Calculated properties

Crystal; Space group; Theory; Remark; Energy of mixing from FeCo2Ni and FePt2Ni in the R3m structure [meV/atom]
Fe2CoPt3Ni2; R3m; revPBE; doubtful: it includes the strain energy of another functional's geometry; 25.24